HSE06 ΔSCF on r2SCAN+rVV10 geometries predicts that a surface O atom (bonded to Ga, and to Si of the adsorbate; 0.5 Å below the adsorbate-free surface's top heavy atom) beside reacted Si2Cl6 (split into Cl5Si2 (on O and Zn) and Cl (on Ga)) on bare amorphous InGaZnO4 (coverage 0.86 per nm²) (remark: its lab check passed, but had no case like this; one small patch, and a learned potential made the glass; other products may be lower) has an O 1s BE (vs. E_vac of the adsorbate-free surface, one-point calibration to experiment) of 537.14 eV and an O 1s chemical shift referenced to the substrate's own O 1s line of 1.09 eV.
HSE06-D3//r2SCAN+rVV10 gives Sn(NMe2)4 adsorbed on amorphous SiO2 with 4.1 Si-CH3 per nm² (coverage 0.69 per nm², intact) (remark: not checked against measurements; one small patch, and a learned potential made the glass) an adsorption energy (negative if bound) of -0.93 eV.
rev-vdW-DF2 predicts that the reaction cyclo[C(CHCH2)CHCHCHCHCH]* + O* → cyclo[C(CHCH)CHCHCHCHCH]* + OH* on Mo(110) (remark: this method missed its lab check) has a barrier height from the separately adsorbed reactants of 1.36 eV.
one-shot HSE06 on r2SCAN+rVV10 orbitals and geometries gives a substrate-free HfO2 film with a thickness of 6 cation layers, cut parallel to the (100) plane of the polar Pca21 crystal (polar axis c, with 1 HCl taken up on each face per 25 Å² cell) (remark: not checked against measurements) a surface formation energy (mean of both faces, relative to the crystal and free HCl at 0 K) of 0.67 J/m2, an E_rel w.r.t. monoclinic P21/c bulk and HCl(g) at 0 K of 247.9 meV per cation, an E_rel of the parent crystal (reference: bulk monoclinic P21/c) of 71.9 meV per cation and an E_ads per HCl on the clean slab (negative if exothermic) of -1.358 eV.
rev-vdW-DF2 predicts that CH2CHCHCH2 adsorbed on Ru(10-15) (remark: this method missed its lab check on binding energies) has an adsorption free energy in the harmonic approximation at 200 °C and 10 Pa of -1.84 eV, an adsorption free energy in the harmonic approximation at 300 °C and 10 Pa of -1.56 eV and an adsorption free energy in the harmonic approximation at 400 °C and 10 Pa of -1.29 eV.
transition-state theory on r2SCAN+rVV10 gives the reaction MoO2Cl2 → MoO2Cl* + Cl* on bare tetragonal W2N(001), of the β-Mo2N type (1.46 nm² cell, gas at 10 Pa) (remark: this method missed its lab check on sticking probabilities; a lower path may exist; the product can fall back, so it assumes a further step that takes 1 s; the product is barely a minimum; the slab has a lower form) a log10 of the net rate per site in s⁻¹ at 150 °C, ignoring competing reactions of -4.5, a log10 of the net rate per site in s⁻¹ at 250 °C, ignoring competing reactions of -3.5, a log10 of the net rate per site in s⁻¹ at 350 °C, ignoring competing reactions of -2.9 and a log10 of the net rate per site in s⁻¹ at 450 °C, ignoring competing reactions of -2.4.
DD-PBE0 on HSE06 geometries predicts that interstitial Mo in diamond cubic Si (Fd-3m) (charge +1, spin 1/2, about C3v symmetry, nucleus: Si with 4 Si at 2.36 to 2.37 Å, 5.93 Å from the atom with the most spin, mean of 3 alike) (remark: sensitive to the k-mesh; the isotropic part lacks core polarization) has an isotropic part of the ²⁹Si hyperfine tensor of -5.51 MHz and an axial component b of the ²⁹Si hyperfine tensor (A∥ = a + 2b) of -1.27 MHz.
HSE06 gives the F-decorated Si dangling bond with one back bond each to Ge, O and Si near the interface of the HfO2/SiO2 stack with Si0.75Ge0.25(001) coherently strained to Si (0.6 Å into the Si0.75Ge0.25 from interface 1, the upper (001) face of Si0.75Ge0.25 against SiO2) (remark: one site in one model; the site was built around H, so may be tight; a lower structure may be missing; not checked against measurements) a F binding energy at fixed charge state q = 0 (free-atom reference, positive = bound) of 5.95 eV, an Eb vs. free F atom (EF = EV of Si0.75Ge0.25, positive when bound) of 5.69 eV, a binding energy with respect to free atomic fluorine for a mid-gap Fermi level in Si0.75Ge0.25 (positive means favourable) of 5.95 eV and an E_bind(F) (isolated-atom reference, exothermic positive, EF = E_CBM of Si0.75Ge0.25) of 5.95 eV.
HSE06 + one-dimensional multiphonon theory predicts that a calcium-for-zirconium substitution in baddeleyite (ZrO2) (net spin 1 μB at charge -1 and 0 μB at charge -2) (remark: one charge is never the lowest (negative U); the carrier changes its orbital on the way; the host also self-traps holes; from an extrapolated curve; near or past the s-wave limit, so it only shows fast capture; such values missed their lab check badly, and real capture can be far faster) has a hole capture cross-section σp at 300 K via direct multiphonon emission, defect charge q = -2 before capture of 1.3e-12 cm², a hole capture cross-section σp at 150 K via direct multiphonon emission, defect charge q = -2 before capture of 2.6e-12 cm², a hole capture cross-section σp at 450 K via direct multiphonon emission, defect charge q = -2 before capture of 8.6e-13 cm², a direct multiphonon rate coefficient for hole capture at T = 300 K into the defect with initial charge q = -2 of 8.4e-06 cm³/s and an activation energy of the hole capture cross section near 300 K for charge state -2 of -0.03 eV.